Relaxed structures from a DFT study of W on Si's site at the Si core of the 90° Shockley partial in SiC (F-43m)

They can include metastable forms and reference structures, such as a clean host or a free molecule. Learned potentials proposed many of the starting structures, and made any amorphous part.

The defect in the dipole's cell (C288Si287W, charge -2, net moment 2 μB), relaxed in r2SCAN:
576
Lattice="15.0888 -15.1411 0.0158 16.9147 15.1411 -0.0209 0 0 12.3218" pbc="T T T"
Si 17.46 -12.284 0.011
C 12.053 -10.417 0.009
Si 13.834 -9.777 0.009
C 8.441 -7.886 0.016
Si 15.604 -7.251 0.005
C 15.64 -5.365 0.003
C 20.923 -5.378 0.005
Si 22.695 -4.782 0.021
Si 6.595 -4.711 0.008
Si 17.425 -4.73 0.002
C 22.75 -2.897 0.023
C 27.845 -2.915 0.006
C 6.514 -2.828 0.005
Si 2.879 -2.196 0.01
C 2.627 -0.307 0.023
Si 0.818 0.322 -0.002
Si 6.041 0.365 0.035
C 16.281 2.214 -0.005
C 27.267 2.157 0.004
C 5.866 2.265 0.004
Si 18.08 2.842 -0.007
Si 29.042 2.83 -0.007
Si 12.829 2.898 -0.002
C 18.156 4.736 -0.001
C 23.549 4.681 0.028
C 12.87 4.767 0.005
Si 25.35 5.33 0.004
Si 9.348 5.397 -0.008
Si 14.634 5.377 0.001
Si 19.95 5.353 0.003
C 9.34 7.251 0
C 14.638 7.257 0.005
C 19.966 7.252 0.001
Si 11.106 7.856 0.019
Si 16.403 7.888 -0.001
Si 21.754 7.883 0.006
C 11.081 9.719 0.047
C 16.364 9.776 -0.005
C 21.726 9.782 -0.004
Si 12.827 10.356 0.005
Si 18.129 10.409 -0.008
C 18.032 12.3 -0.016
Si 14.471 12.908 -0.019
C 7.752 -0.379 0.062
Si 10.893 0.501 0.097
Si 23.539 2.756 0.064
Si 24.518 -2.322 0.17
C 25.056 -0.498 0.605
Si 8.797 0.502 1.247
C 26.591 -0.494 1.315
C 13.052 -12.937 1.546
Si 14.814 -12.295 1.55
C 14.737 -10.407 1.548
C 20.027 -10.359 1.537
Si 16.505 -9.769 1.548
C 11.128 -7.891 1.545
C 16.488 -7.885 1.545
C 21.771 -7.871 1.543
Si 12.926 -7.253 1.547
Si 18.257 -7.247 1.544
C 12.962 -5.355 1.544
C 18.287 -5.367 1.542
C 7.548 -5.306 1.547
Si 9.37 -4.679 1.518
Si 14.767 -4.727 1.542
Si 20.06 -4.748 1.545
C 20.145 -2.866 1.538
C 9.417 -2.763 1.47
C 14.875 -2.838 1.542
Si 11.334 -2.156 1.521
Si 16.69 -2.202 1.537
C 22.17 -0.379 1.489
C 16.937 -0.317 1.521
Si 13.494 0.33 1.547
Si 18.758 0.313 1.494
Si 30.175 0.312 1.509
C 3.253 2.231 1.538
C 13.65 2.222 1.538
C 18.962 2.202 1.526
C 8.448 2.325 1.489
Si 15.43 2.849 1.538
Si 20.792 2.805 1.532
Si 4.974 2.911 1.527
Si 10.205 2.948 1.53
C 15.499 4.739 1.541
C 20.848 4.711 1.542
C 26.243 4.664 1.538
C 10.222 4.798 1.541
Si 6.692 5.417 1.52
Si 11.993 5.381 1.544
Si 17.278 5.367 1.54
C 22.666 7.249 1.549
C 17.292 7.261 1.54
Si 13.75 7.873 1.546
Si 19.072 7.89 1.539
C 13.714 9.751 1.548
C 19.04 9.787 1.535
Si 15.463 10.395 1.535
Si 20.82 10.428 1.535
C 15.371 12.281 1.523
Si 17.11 12.93 1.522
C 16.891 14.822 1.515
Si 11.129 -9.805 1.55
Si 23.543 -7.287 1.552
Si 7.543 -7.236 1.558
C 23.539 -5.44 1.56
Si 25.289 -4.835 1.625
C 3.821 -2.816 1.557
Si 21.917 -2.268 1.552
Si 26.963 -2.329 1.554
Si 5.605 -2.139 1.565
C 5.29 -0.253 1.622
C 11.735 -0.292 1.568
Si 3.467 0.344 1.57
Si 26.265 2.727 1.552
Si 22.653 5.328 1.567
C 11.99 7.246 1.556
C 25.261 -2.992 1.715
C 24.382 2.108 1.656
Si 23.915 0.234 1.867
C 9.133 -0.281 2.934
Si 8.61 -2.112 3.031
C 29.28 -0.336 3.01
Si 21.335 0.271 3.017
Si 27.401 0.265 2.962
Si 7.576 2.955 3.029
C 15.711 -12.926 3.091
Si 17.46 -12.283 3.096
C 12.049 -10.425 3.088
C 17.392 -10.4 3.09
Si 13.832 -9.781 3.087
Si 19.146 -9.754 3.086
C 8.442 -7.889 3.095
C 13.82 -7.889 3.085
C 19.127 -7.883 3.085
Si 15.603 -7.253 3.085
Si 20.889 -7.265 3.084
Si 10.238 -7.237 3.085
C 15.64 -5.366 3.082
C 20.898 -5.41 3.087
C 10.26 -5.318 3.074
Si 22.663 -4.841 3.093
Si 12.08 -4.707 3.084
Si 17.425 -4.73 3.082
Si 6.655 -4.638 3.091
C 22.672 -3.015 3.089
C 27.847 -2.903 3.101
C 12.164 -2.807 3.09
C 17.531 -2.847 3.077
C 6.646 -2.666 3.088
Si 2.865 -2.198 3.089
Si 14.024 -2.191 3.085
Si 19.317 -2.219 3.075
C 2.61 -0.307 3.092
C 14.296 -0.31 3.099
C 19.544 -0.332 3.054
Si 0.818 0.323 3.073
Si 16.103 0.322 3.078
Si 10.891 0.351 3.098
C 11.023 2.242 3.063
C 16.289 2.213 3.075
C 21.658 2.159 3.095
C 27.242 2.161 3.064
C 5.819 2.357 3.074
Si 18.088 2.841 3.071
Si 29.031 2.819 3.06
Si 12.798 2.855 3.076
C 12.851 4.738 3.083
C 18.162 4.737 3.077
C 23.546 4.681 3.128
C 7.577 4.81 3.05
Si 25.35 5.326 3.086
Si 9.343 5.402 3.076
Si 14.624 5.363 3.081
Si 19.958 5.358 3.081
C 14.631 7.246 3.084
C 9.337 7.256 3.083
C 19.978 7.265 3.079
Si 11.107 7.848 3.102
Si 16.398 7.882 3.08
Si 21.772 7.903 3.084
C 11.089 9.701 3.129
C 16.36 9.771 3.076
C 21.763 9.828 3.075
Si 12.826 10.358 3.093
Si 18.124 10.406 3.073
C 18.023 12.295 3.064
Si 14.465 12.916 3.055
Si 6.006 0.502 3.205
Si 23.529 2.758 3.185
Si 24.352 -2.345 3.267
C 23.845 -0.513 3.73
Si 8.106 0.51 4.242
C 22.303 -0.499 4.403
C 26.734 -0.381 4.547
C 13.036 -12.94 4.623
Si 14.806 -12.299 4.63
C 14.732 -10.41 4.63
C 20.027 -10.361 4.635
Si 11.148 -9.784 4.63
Si 16.501 -9.771 4.63
C 11.139 -7.883 4.623
C 16.484 -7.887 4.627
C 21.774 -7.875 4.624
Si 23.544 -7.28 4.638
Si 7.544 -7.235 4.636
Si 12.932 -7.249 4.624
Si 18.253 -7.25 4.625
C 12.968 -5.355 4.62
C 18.281 -5.373 4.624
C 23.541 -5.425 4.645
C 7.55 -5.305 4.63
Si 20.053 -4.76 4.624
Si 9.368 -4.672 4.622
Si 14.771 -4.727 4.624
C 20.13 -2.888 4.62
C 3.807 -2.831 4.622
C 14.882 -2.842 4.621
C 9.408 -2.745 4.621
Si 21.899 -2.324 4.611
Si 26.957 -2.272 4.631
Si 16.693 -2.202 4.617
Si 5.577 -2.145 4.625
C 16.938 -0.317 4.616
Si 3.418 0.335 4.646
Si 13.453 0.338 4.641
Si 18.738 0.317 4.601
Si 30.152 0.309 4.572
C 3.252 2.23 4.624
C 13.645 2.223 4.619
C 18.951 2.208 4.615
C 8.438 2.321 4.554
Si 15.43 2.846 4.616
Si 20.773 2.821 4.619
Si 26.336 2.806 4.637
Si 4.978 2.911 4.625
Si 10.198 2.902 4.599
C 15.498 4.737 4.62
C 20.841 4.722 4.626
C 26.278 4.707 4.621
C 10.216 4.77 4.609
Si 22.646 5.34 4.647
Si 6.696 5.405 4.6
Si 11.987 5.37 4.626
Si 17.278 5.365 4.618
C 11.987 7.237 4.638
C 17.291 7.258 4.619
C 22.664 7.258 4.629
Si 13.749 7.866 4.626
Si 19.071 7.886 4.619
C 13.716 9.742 4.627
C 19.037 9.781 4.612
Si 15.462 10.396 4.615
Si 20.816 10.421 4.612
C 15.368 12.286 4.602
Si 17.109 12.931 4.602
C 16.887 14.824 4.587
Si 25.297 -4.825 4.684
C 25.276 -2.973 4.739
Si 11.304 -2.155 4.65
C 5.162 -0.281 4.677
C 11.608 -0.272 4.685
C 24.555 2.141 4.741
Si 24.986 0.26 4.953
C 7.814 -0.296 5.927
Si 21.507 0.262 6.048
C 10.272 -5.342 6.148
Si 8.321 -2.15 6.087
C 19.634 -0.335 6.1
C 29.36 -0.34 6.127
Si 27.565 0.263 6.081
C 21.689 2.16 6.136
C 5.875 2.255 6.147
C 11.08 2.349 6.15
Si 7.591 2.934 6.108
C 7.579 4.791 6.131
Si 9.345 5.389 6.149
C 18.03 12.299 6.145
Si 14.47 12.907 6.143
C 15.709 -12.927 6.172
Si 17.459 -12.285 6.175
C 12.053 -10.418 6.172
C 17.393 -10.398 6.171
Si 13.834 -9.777 6.171
Si 19.147 -9.741 6.167
C 8.442 -7.888 6.175
C 13.819 -7.884 6.168
C 19.133 -7.868 6.166
Si 15.604 -7.251 6.168
Si 10.24 -7.248 6.162
Si 20.902 -7.25 6.165
C 15.64 -5.364 6.165
C 20.922 -5.377 6.167
Si 22.694 -4.782 6.183
Si 6.601 -4.702 6.169
Si 12.089 -4.715 6.162
Si 17.425 -4.73 6.164
C 22.749 -2.898 6.184
C 27.844 -2.917 6.168
C 6.523 -2.811 6.161
C 12.194 -2.826 6.161
C 17.533 -2.843 6.16
Si 2.876 -2.196 6.171
Si 14.031 -2.198 6.162
Si 19.328 -2.216 6.151
C 2.622 -0.308 6.197
C 14.302 -0.314 6.162
Si 0.815 0.322 6.167
Si 16.097 0.324 6.15
Si 6.051 0.356 6.175
C 16.284 2.214 6.157
C 27.266 2.156 6.166
Si 18.082 2.843 6.154
Si 23.539 2.756 6.225
Si 29.042 2.829 6.156
Si 12.833 2.899 6.158
C 18.157 4.736 6.16
C 23.549 4.681 6.188
C 12.871 4.767 6.165
Si 25.35 5.329 6.164
Si 14.634 5.377 6.162
Si 19.951 5.354 6.164
C 9.338 7.245 6.158
C 14.638 7.257 6.166
C 19.968 7.254 6.162
Si 11.104 7.852 6.18
Si 16.403 7.887 6.16
Si 21.757 7.886 6.166
C 11.08 9.716 6.208
C 16.364 9.776 6.156
C 21.73 9.788 6.155
Si 12.826 10.355 6.166
Si 18.129 10.409 6.152
Si 24.518 -2.322 6.331
Si 10.931 0.498 6.273
C 25.055 -0.499 6.766
Si 8.825 0.488 7.258
C 26.59 -0.494 7.477
C 9.4 -2.77 7.596
C 22.17 -0.38 7.65
C 8.458 2.306 7.624
C 13.052 -12.936 7.708
Si 14.815 -12.295 7.712
C 14.737 -10.407 7.711
C 20.033 -10.369 7.695
Si 11.128 -9.804 7.712
Si 16.505 -9.769 7.711
C 11.127 -7.891 7.708
C 16.488 -7.885 7.707
C 21.774 -7.88 7.7
Si 12.926 -7.252 7.71
Si 23.544 -7.291 7.711
Si 7.542 -7.239 7.717
Si 18.257 -7.247 7.706
C 12.962 -5.355 7.708
C 18.287 -5.368 7.704
C 23.539 -5.442 7.719
C 7.545 -5.313 7.704
Si 9.364 -4.681 7.664
Si 14.767 -4.727 7.705
Si 20.059 -4.748 7.707
C 20.145 -2.866 7.699
C 3.823 -2.815 7.714
C 14.876 -2.839 7.706
Si 21.917 -2.268 7.713
Si 26.963 -2.329 7.715
Si 5.61 -2.151 7.724
Si 16.69 -2.201 7.7
Si 11.324 -2.149 7.682
C 11.757 -0.288 7.738
C 16.94 -0.316 7.684
Si 3.5 0.341 7.73
Si 13.505 0.331 7.715
Si 18.759 0.314 7.657
Si 30.175 0.312 7.673
C 3.264 2.227 7.696
C 13.653 2.224 7.7
C 18.963 2.202 7.688
Si 26.265 2.728 7.713
Si 15.431 2.85 7.699
Si 20.792 2.805 7.693
Si 4.988 2.899 7.682
Si 10.205 2.948 7.683
C 15.5 4.74 7.702
C 20.847 4.71 7.703
C 26.243 4.663 7.699
C 10.222 4.799 7.698
Si 22.652 5.327 7.728
Si 6.699 5.402 7.672
Si 11.993 5.381 7.705
Si 17.279 5.368 7.7
C 11.99 7.246 7.717
C 22.665 7.248 7.709
C 17.292 7.261 7.7
Si 13.75 7.873 7.707
Si 19.072 7.89 7.7
C 13.714 9.751 7.709
C 19.04 9.787 7.695
Si 15.464 10.395 7.696
Si 20.821 10.427 7.695
C 15.372 12.282 7.684
Si 17.111 12.931 7.684
C 16.891 14.822 7.681
Si 25.288 -4.837 7.786
C 5.357 -0.261 7.779
C 24.382 2.107 7.817
C 25.261 -2.993 7.875
Si 23.915 0.234 8.028
C 9.097 -0.347 8.906
Si 27.401 0.265 9.124
C 12.049 -10.424 9.25
C 17.396 -10.403 9.25
Si 13.832 -9.781 9.249
Si 19.152 -9.761 9.245
C 13.82 -7.889 9.247
C 19.13 -7.888 9.245
Si 15.603 -7.254 9.246
Si 20.893 -7.271 9.242
Si 10.235 -7.232 9.246
C 15.64 -5.367 9.244
C 20.899 -5.414 9.246
C 10.253 -5.307 9.233
Si 6.645 -4.657 9.248
Si 12.075 -4.704 9.244
Si 17.425 -4.73 9.243
C 22.672 -3.017 9.249
C 17.531 -2.847 9.239
C 6.63 -2.709 9.241
Si 2.873 -2.199 9.25
Si 14.021 -2.189 9.247
Si 19.318 -2.22 9.237
Si 8.564 -2.144 9.157
C 2.635 -0.308 9.249
C 19.545 -0.332 9.216
C 29.279 -0.336 9.171
Si 0.831 0.323 9.232
Si 16.106 0.321 9.242
Si 21.335 0.271 9.179
Si 10.856 0.362 9.239
C 16.289 2.213 9.237
C 27.242 2.162 9.225
C 5.828 2.338 9.23
C 11.018 2.258 9.222
Si 18.087 2.841 9.233
Si 29.031 2.819 9.221
Si 7.576 2.925 9.182
Si 12.797 2.86 9.234
C 12.854 4.744 9.244
C 18.161 4.736 9.238
C 7.584 4.797 9.202
Si 25.349 5.326 9.246
Si 9.345 5.402 9.233
Si 14.625 5.365 9.242
Si 19.956 5.356 9.242
C 14.633 7.249 9.245
C 9.338 7.257 9.243
C 19.975 7.262 9.24
Si 16.4 7.883 9.24
Si 21.768 7.897 9.245
C 16.362 9.773 9.237
C 21.756 9.818 9.235
Si 18.126 10.407 9.234
C 18.029 12.297 9.225
Si 14.465 12.917 9.216
C 15.718 -12.927 9.251
Si 17.47 -12.286 9.255
C 8.44 -7.89 9.256
Si 22.664 -4.842 9.253
C 27.848 -2.902 9.262
C 12.156 -2.806 9.251
C 14.303 -0.31 9.264
C 21.658 2.158 9.256
Si 23.528 2.758 9.346
C 23.546 4.68 9.288
Si 11.108 7.85 9.263
C 11.09 9.703 9.289
Si 12.826 10.359 9.254
Si 24.352 -2.346 9.428
Si 6.124 0.489 9.374
C 23.845 -0.514 9.891
C 22.304 -0.5 10.564
W 8.322 0.438 10.584
C 26.734 -0.381 10.708
Si 30.155 0.309 10.73
C 8.441 2.435 10.75
C 16.891 14.824 10.743
C 13.038 -12.939 10.783
Si 14.809 -12.3 10.789
C 14.734 -10.411 10.79
C 20.034 -10.367 10.793
Si 11.147 -9.781 10.791
Si 16.503 -9.772 10.788
C 11.137 -7.878 10.784
C 16.485 -7.888 10.787
C 21.777 -7.879 10.783
Si 18.255 -7.251 10.784
Si 23.546 -7.28 10.799
Si 7.542 -7.239 10.797
Si 12.931 -7.247 10.784
C 12.966 -5.354 10.78
C 18.282 -5.374 10.784
C 23.542 -5.425 10.805
C 7.543 -5.313 10.791
Si 20.054 -4.762 10.783
Si 25.298 -4.825 10.844
Si 9.354 -4.666 10.782
Si 14.769 -4.727 10.784
C 20.131 -2.889 10.78
C 3.812 -2.832 10.785
C 14.88 -2.842 10.781
C 9.38 -2.721 10.784
Si 21.899 -2.325 10.771
Si 26.958 -2.272 10.792
Si 5.589 -2.156 10.783
Si 11.288 -2.151 10.804
Si 16.691 -2.202 10.778
C 5.211 -0.285 10.829
C 11.586 -0.27 10.831
C 16.939 -0.318 10.779
Si 3.447 0.336 10.799
Si 13.443 0.341 10.794
Si 18.738 0.317 10.763
C 3.26 2.228 10.784
C 13.64 2.225 10.778
C 18.951 2.207 10.776
Si 15.427 2.847 10.776
Si 20.773 2.82 10.781
Si 26.335 2.807 10.798
Si 4.989 2.903 10.784
Si 10.216 2.939 10.766
C 15.497 4.738 10.781
C 20.84 4.72 10.787
C 26.278 4.708 10.782
C 10.23 4.798 10.773
Si 22.645 5.338 10.808
Si 6.703 5.399 10.756
Si 11.996 5.383 10.786
Si 17.278 5.365 10.779
C 11.993 7.247 10.799
C 17.291 7.258 10.78
C 22.662 7.254 10.79
Si 13.753 7.871 10.787
Si 19.071 7.885 10.78
C 13.718 9.746 10.788
C 19.037 9.781 10.774
Si 15.464 10.398 10.776
Si 20.816 10.418 10.774
C 15.371 12.288 10.762
Si 17.113 12.932 10.762
C 25.276 -2.973 10.9
C 24.555 2.141 10.902
Si 24.986 0.26 11.114
Si 21.508 0.261 12.209
Si 27.566 0.264 12.241
C 15.71 -12.927 12.33
C 17.395 -10.397 12.329
Si 19.149 -9.741 12.325
C 13.82 -7.884 12.327
C 19.135 -7.869 12.325
Si 20.903 -7.25 12.324
Si 10.237 -7.243 12.324
C 10.266 -5.331 12.31
Si 12.086 -4.713 12.32
C 12.187 -2.824 12.316
C 17.533 -2.844 12.32
Si 8.317 -2.177 12.317
Si 14.027 -2.198 12.319
Si 19.329 -2.217 12.312
C 14.291 -0.313 12.317
C 19.634 -0.336 12.261
C 29.361 -0.339 12.286
Si 16.092 0.325 12.309
C 21.689 2.159 12.297
C 11.073 2.348 12.315
Si 7.573 2.963 12.298
C 7.577 4.814 12.308
